First-principles data

Compound & Space group & Functional & Largest Pockels coefficient [pm/V] & Largest n3r [pm/V] & Largest n3r over the permittivity along the field [pm/V] & Refractive index \\
\hline
MgHg3S4 & P-43m & r2SCAN and r2SCAN+rVV10 & 12.7 & 245 & 14.7 & 2.679 \\